Simulation summary

Crystal  Symmetry  Case  Theory  Remark  Result
In4P2AsSb  Cm  As-site S (site 2 of 2), site fraction 1/4  SG4  -  theoretical HOMO-LUMO gap 0.000 eV
C  P6/mmm  N on a lattice site, site fraction 1/36  DFT-HSE06  -  theoretical HOMO-LUMO gap 0.000 eV
ordered Sn0.3125Ge0.6875  Pm  Sn-site Si (site 5 of 5), site fraction 1/10  SOGGA  -  theoretical HOMO-LUMO gap 0.000 eV
langasite-type Ba3Ga3Si2NbO14  -  O-site H (site 1 of 3), H doping level: 7.14%  DFT-HSE06  -  theoretical HOMO-LUMO gap 0.079 eV; total spin moment per cell 1 μB; maximum site-projected spin moment 0.735 μB
BeZnSn2As4  I-42m  neutral Zn-on-Sn antisite, 32-atom cell  AM05  -  theoretical HOMO-LUMO gap 0.000 eV
indium gallium arsenide (InGa6As7)  Cm  neutral Ga vacancy (site 5 of 6), periodic cell with 42 atoms  DFT-PBEsol  doubtful: it relaxed to a cell whose proportions differ from the given one's by over 8%  theoretical HOMO-LUMO gap 0.000 eV
francium potassium silver telluride (FrKAg2Te2)  P-3m1  Te-site Bi, site fraction 1/8  DFT-HSE06  -  theoretical HOMO-LUMO gap 0.000 eV
Cd2Sn2AsSb3  C2  -  HSE12s  -  theoretical HOMO-LUMO gap 0.121 eV
SrBeF4  P21/c  Ga substituting for Be, 1 in 8  LC-ωPBE  -  theoretical HOMO-LUMO gap 8.143 eV; total spin moment per cell 1 μB; maximum site-projected spin moment 0.173 μB
In8PAs3Sb4  Pm  neutral As vacancy (site 3 of 3), periodic cell with 32 atoms  r2SCAN+D3(BJ)-ATM  -  theoretical HOMO-LUMO gap 0.000 eV
CrOF3  P4_1  Cr-site vanadium, site fraction 1/8  DFT (LDA)  -  theoretical HOMO-LUMO gap 0.000 eV
HfSnS2Se2  C2  S-site As (3-fold site), site fraction 1/8  N12  -  theoretical HOMO-LUMO gap 0.000 eV
ordered Sn0.1875Si0.8125  Pm  Si-site P (site 4 of 13), site fraction 1/26  DFT-HSE06  -  theoretical HOMO-LUMO gap 0.000 eV
vanadium molybdenum oxide (VMoO5)  P4/n  vanadium-site In, site fraction 1/4  HISS  -  theoretical HOMO-LUMO gap 2.922 eV; total spin moment per cell 2 μB; maximum site-projected spin moment 0.785 μB
CsRbTeF6  P3  neutral F self-interstitial, periodic cell with 27 atoms  DD-RSH-CAM  -  theoretical HOMO-LUMO gap 4.603 eV; total spin moment per cell 1 μB; maximum site-projected spin moment 0.282 μB
GeSb2Se4  R3m  neutral Se interstitial, 28-atom cell  r2SCAN+rVV10  -  theoretical HOMO-LUMO gap 0.000 eV